Computed values

crystal  space group  case  method  result
kotulskite (palladium monotelluride)  -  -  G₀W₀@r²SCAN  G0W0 electron lifetime at 2 eV 3.2 fs; electron inelastic mean free path λ at 2 eV in the G0W0 approximation 1.5 nm; electron inelastic mean free path λ at 5 eV in the G0W0 approximation 2.3 nm; G0W0 quasiparticle lifetime of holes 2 eV below the Fermi level 6.7 fs; hole λ_inel (2 eV, G₀W₀) 2.5 nm
MgPdAl  Pnma  start: r²SCAN  G₀W₀@r²SCAN  G0W0 electron lifetime at 2 eV 8.6 fs; electron inelastic mean free path λ at 2 eV in the G0W0 approximation 7.1 nm; G0W0 quasiparticle lifetime of holes 2 eV below the Fermi level 7.7 fs; hole λ_inel (2 eV, G₀W₀) 4.2 nm; electron inelastic mean free path λ at 5 eV in the G0W0 approximation 2.0 nm
SrPtCd  Pnma  -  G₀W₀@r²SCAN  G0W0 electron lifetime at 2 eV 5.1 fs; electron inelastic mean free path λ at 2 eV in the G0W0 approximation 2.0 nm; electron inelastic mean free path λ at 5 eV in the G0W0 approximation 0.7 nm; G0W0 quasiparticle lifetime of holes 2 eV below the Fermi level 13.2 fs; hole λ_inel (2 eV, G₀W₀) 1.6 nm
Nb3Al2  P4/mbm  -  G₀W₀@r²SCAN  G0W0 electron lifetime at 2 eV 8.6 fs; electron inelastic mean free path λ at 2 eV in the G0W0 approximation 3.1 nm; electron inelastic mean free path λ at 5 eV in the G0W0 approximation 0.8 nm; G0W0 quasiparticle lifetime of holes 2 eV below the Fermi level 5.5 fs; hole λ_inel (2 eV, G₀W₀) 1.23 nm
Sc2S  R-3m  -  G₀W₀@r²SCAN  G0W0 electron lifetime at 2 eV 2.92 fs; electron inelastic mean free path λ at 2 eV in the G0W0 approximation 1.0 nm; electron inelastic mean free path λ at 5 eV in the G0W0 approximation 0.4 nm; G0W0 quasiparticle lifetime of holes 2 eV below the Fermi level 2.0 fs; hole λ_inel (2 eV, G₀W₀) 0.7 nm
gamma-molybdenum monocarbide  -  -  G₀W₀@r²SCAN  G0W0 electron lifetime at 2 eV 12.6 fs; electron inelastic mean free path λ at 2 eV in the G0W0 approximation 8.4 nm; electron inelastic mean free path λ at 5 eV in the G0W0 approximation 1.6 nm; G0W0 quasiparticle lifetime of holes 2 eV below the Fermi level 11.4 fs; hole λ_inel (2 eV, G₀W₀) 4.4 nm
L21 ScAg2In  -  -  G₀W₀@r²SCAN  G0W0 electron lifetime at 2 eV 6.0 fs; electron inelastic mean free path λ at 2 eV in the G0W0 approximation 1.4 nm; electron inelastic mean free path λ at 5 eV in the G0W0 approximation 0.52 nm; G0W0 quasiparticle lifetime of holes 2 eV below the Fermi level 5.8 fs; hole λ_inel (2 eV, G₀W₀) 5.5 nm
L10 PdPt  -  -  G₀W₀@r²SCAN  G0W0 electron lifetime at 2 eV 5.7 fs; electron inelastic mean free path λ at 2 eV in the G0W0 approximation 7.5 nm; electron inelastic mean free path λ at 5 eV in the G0W0 approximation 3.06 nm; G0W0 quasiparticle lifetime of holes 2 eV below the Fermi level 2.0 fs; hole λ_inel (2 eV, G₀W₀) 1.1 nm
Cr5Si3  I4/mcm  -  G₀W₀@r²SCAN  G0W0 electron lifetime at 2 eV 4.0 fs; electron inelastic mean free path λ at 2 eV in the G0W0 approximation 0.4 nm; electron inelastic mean free path λ at 5 eV in the G0W0 approximation 0.4 nm; G0W0 quasiparticle lifetime of holes 2 eV below the Fermi level 5.1 fs; hole λ_inel (2 eV, G₀W₀) 0.5 nm
AcPt2In4  Pnma  -  G₀W₀@r²SCAN  G0W0 electron lifetime at 2 eV 14.7 fs; electron inelastic mean free path λ at 2 eV in the G0W0 approximation 4.6 nm; electron inelastic mean free path λ at 5 eV in the G0W0 approximation 0.99 nm; G0W0 quasiparticle lifetime of holes 2 eV below the Fermi level 8.1 fs; hole λ_inel (2 eV, G₀W₀) 2.4 nm
MoZn3  Pm-3m  -  G₀W₀@r²SCAN  G0W0 electron lifetime at 2 eV 6.2 fs; electron inelastic mean free path λ at 2 eV in the G0W0 approximation 4.2 nm; electron inelastic mean free path λ at 5 eV in the G0W0 approximation 1.9 nm; G0W0 quasiparticle lifetime of holes 2 eV below the Fermi level 8.6 fs; hole λ_inel (2 eV, G₀W₀) 2.7 nm
La3ZnGa2  P-3m1  -  G₀W₀@r²SCAN  G0W0 electron lifetime at 2 eV 9.6 fs; electron inelastic mean free path λ at 2 eV in the G0W0 approximation 0.9 nm; electron inelastic mean free path λ at 5 eV in the G0W0 approximation 0.4 nm; G0W0 quasiparticle lifetime of holes 2 eV below the Fermi level 2.6 fs; hole λ_inel (2 eV, G₀W₀) 1.11 nm
Sc5Ir4Si10  P4/mbm  -  G₀W₀@r²SCAN  G0W0 electron lifetime at 2 eV 7.9 fs; electron inelastic mean free path λ at 2 eV in the G0W0 approximation 1.3 nm; electron inelastic mean free path λ at 5 eV in the G0W0 approximation 0.4 nm; G0W0 quasiparticle lifetime of holes 2 eV below the Fermi level 7.0 fs; hole λ_inel (2 eV, G₀W₀) 1.9 nm
Co2Al3  I4/mmm  -  G₀W₀@r²SCAN  G0W0 electron lifetime at 2 eV 9.9 fs; electron inelastic mean free path λ at 2 eV in the G0W0 approximation 5.2 nm; electron inelastic mean free path λ at 5 eV in the G0W0 approximation 2.7 nm; G0W0 quasiparticle lifetime of holes 2 eV below the Fermi level 8.0 fs; hole λ_inel (2 eV, G₀W₀) 1.0 nm
Sr4GaSi3  Pmm2  -  G₀W₀@r²SCAN  G0W0 electron lifetime at 2 eV 4.2 fs; electron inelastic mean free path λ at 2 eV in the G0W0 approximation 1.77 nm; electron inelastic mean free path λ at 5 eV in the G0W0 approximation 0.7 nm; G0W0 quasiparticle lifetime of holes 2 eV below the Fermi level 3.2 fs; hole λ_inel (2 eV, G₀W₀) 1.0 nm
Mg6Cd3In  P2_1/m  -  G₀W₀@r²SCAN  G0W0 electron lifetime at 2 eV 10.2 fs; electron inelastic mean free path λ at 2 eV in the G0W0 approximation 9.7 nm; electron inelastic mean free path λ at 5 eV in the G0W0 approximation 1.8 nm; G0W0 quasiparticle lifetime of holes 2 eV below the Fermi level 8.5 fs; hole λ_inel (2 eV, G₀W₀) 7.9 nm